Computed values

| formula | symmetry | method | result |
|---|---|---|---|
| CsYO2 | P63/mmc | a calculation of effective masses (r2SCAN on HSE06's structure, without spin-orbit coupling) | hole effective mass in the lightest direction 0.99 mₑ; hole effective mass in the heaviest direction 3.42 mₑ; energy separation between the highest and second-highest valence bands at the VBM k-point 0.19 eV; smallest vertical gap to the next band up among states near the conduction band edge 0.32 eV; minimum VB1–VB2 splitting over states near the VBM 0.09 eV; absolute CBM offset between spin channels 0.00 eV |
| Th$_{2}$PON | Amm2 | a calculation of effective masses (r2SCAN on HSE06's structure, without spin-orbit coupling) | hole effective mass in the lightest direction 0.23 mₑ; hole effective mass in the heaviest direction 2.68 mₑ; energy separation between the highest and second-highest valence bands at the VBM k-point 0.26 eV; smallest vertical gap to the next band up among states near the conduction band edge 0.60 eV; minimum VB1–VB2 splitting over states near the VBM 0.17 eV |
| Sr3PbS4 | Pm-3m | a calculation of effective masses (r2SCAN on HSE06's structure, without spin-orbit coupling) | hole effective mass in the lightest direction 0.201 mₑ; hole effective mass in the heaviest direction 0.201 mₑ; energy separation between the highest and second-highest valence bands at the VBM k-point 1.47 eV |
| Be2SbN3 | Cmc21 | a calculation of effective masses (r2SCAN on HSE06's structure, without spin-orbit coupling) | hole effective mass in the lightest direction 0.54 mₑ; hole effective mass in the heaviest direction 2.01 mₑ; energy separation between the highest and second-highest valence bands at the VBM k-point 0.09 eV; smallest r²SCAN direct gap between the first and second conduction bands near the band edge 1.38 eV; minimum VB1–VB2 splitting over states near the VBM 0.03 eV |
| MoTeBr | P$\bar{1}$ | a calculation of effective masses (r2SCAN on HSE06+D3's structure, without spin-orbit coupling) | hole effective mass in the lightest direction 0.91 mₑ; hole effective mass in the heaviest direction 5.40 mₑ; energy separation between the highest and second-highest valence bands at the VBM k-point 0.44 eV; smallest vertical gap to the next band up among states near the conduction band edge 0.16 eV; minimum VB1–VB2 splitting over states near the VBM 0.17 eV |
| TlGaS$_{2}$ | C2/c | a calculation of effective masses (r2SCAN on HSE06's structure, without spin-orbit coupling) | hole effective mass in the lightest direction 0.56 mₑ; hole effective mass in the heaviest direction 1.89 mₑ; energy separation between the highest and second-highest valence bands at the VBM k-point 0.92 eV; smallest vertical gap to the next band up among states near the conduction band edge 1.27 eV; minimum VB1–VB2 splitting over states near the VBM 0.54 eV |
| rosiaite (PbSb$_{2}$O$_{6}$) | - | a calculation of effective masses (r2SCAN on HSE06's structure, without spin-orbit coupling) | hole effective mass in the lightest direction 0.51 mₑ; hole effective mass in the heaviest direction 0.94 mₑ; energy separation between the highest and second-highest valence bands at the VBM k-point 1.46 eV; smallest r²SCAN direct gap between the first and second conduction bands near the band edge 2.68 eV; minimum VB1–VB2 splitting over states near the VBM 1.28 eV |
| SrO | P6$_{3}$/mmc | a calculation of effective masses (r2SCAN on HSE06's structure, without spin-orbit coupling) | hole effective mass in the lightest direction 0.47 mₑ; hole effective mass in the heaviest direction 3.91 mₑ; energy separation between the highest and second-highest valence bands at the VBM k-point 0.29 eV; smallest vertical gap to the next band up among states near the conduction band edge 3.59 eV; minimum VB1–VB2 splitting over states near the VBM 0.20 eV |
| LaTeCl | Pnma | a calculation of effective masses (r2SCAN on HSE06+D3's structure, without spin-orbit coupling) | hole effective mass in the lightest direction 0.48 mₑ; hole effective mass in the heaviest direction 2.76 mₑ; energy separation between the highest and second-highest valence bands at the VBM k-point 0.23 eV; smallest vertical gap to the next band up among states near the conduction band edge 0.79 eV; minimum VB1–VB2 splitting over states near the VBM 0.16 eV |
| tetragonal AgInS$_{2}$ | - | a calculation of effective masses (r2SCAN on HSE06's structure, without spin-orbit coupling) | hole effective mass in the lightest direction 0.58 mₑ; hole effective mass in the heaviest direction 1.15 mₑ; energy separation between the highest and second-highest valence bands at the VBM k-point 0.18 eV; smallest vertical gap to the next band up among states near the conduction band edge 2.25 eV; minimum VB1–VB2 splitting over states near the VBM 0.11 eV; r2SCAN mean effective mass m* of the heavier carrier type 0.86 mₑ |
| LaCd2I7 | C2/m | a calculation of effective masses (r2SCAN on HSE06+D3's structure, without spin-orbit coupling) | hole effective mass in the lightest direction 1.69 mₑ; hole effective mass in the heaviest direction 3.34 mₑ; energy separation between the highest and second-highest valence bands at the VBM k-point 0.26 eV; smallest vertical gap to the next band up among states near the conduction band edge 0.09 eV; minimum VB1–VB2 splitting over states near the VBM 0.09 eV; absolute CBM offset between spin channels 0.00 eV |
| Sr$_{2}$BiSbO$_{6}$ | R$\bar{3}$ | a calculation of effective masses (r2SCAN on HSE06's structure, without spin-orbit coupling) | hole effective mass in the lightest direction 1.16 mₑ; hole effective mass in the heaviest direction 1.18 mₑ; energy separation between the highest and second-highest valence bands at the VBM k-point 1.25 eV; smallest vertical gap to the next band up among states near the conduction band edge 1.57 eV; minimum VB1–VB2 splitting over states near the VBM 1.18 eV |
| HgAs$_{2}$O$_{6}$ | P$\bar{3}$1m | a calculation of effective masses (r2SCAN on HSE06's structure, without spin-orbit coupling) | hole effective mass in the lightest direction 0.73 mₑ; hole effective mass in the heaviest direction 1.34 mₑ; energy separation between the highest and second-highest valence bands at the VBM k-point 0.04 eV; smallest vertical gap to the next band up among states near the conduction band edge 4.12 eV; minimum VB1–VB2 splitting over states near the VBM 0.00 eV |
| akimotoite (MgSiO$_{3}$) | - | a calculation of effective masses (r2SCAN on HSE06's structure, without spin-orbit coupling) | hole effective mass in the lightest direction 2.42 mₑ; hole effective mass in the heaviest direction 6.36 mₑ; energy separation between the highest and second-highest valence bands at the VBM k-point 0.15 eV; smallest vertical gap to the next band up among states near the conduction band edge 3.44 eV; minimum VB1–VB2 splitting over states near the VBM 0.01 eV |
| Sr2H2S3 | P-3m1 | a calculation of effective masses (r2SCAN on HSE06+D3's structure, without spin-orbit coupling) | hole effective mass in the lightest direction 1.11 mₑ; hole effective mass in the heaviest direction 2.34 mₑ; energy separation between the highest and second-highest valence bands at the VBM k-point 0.00 eV; smallest vertical gap to the next band up among states near the conduction band edge 2.15 eV; minimum VB1–VB2 splitting over states near the VBM 0.00 eV |
| ZnW$_{2}$O$_{5}$Cl$_{4}$ | I$\bar{4}$m2 | r2SCAN+D4 | hole effective mass in the lightest direction 2.63 mₑ; hole effective mass in the heaviest direction 27.04 mₑ; energy separation between the highest and second-highest valence bands at the VBM k-point 0.00 eV; electron effective mass averaged in the layer plane 0.19 mₑ |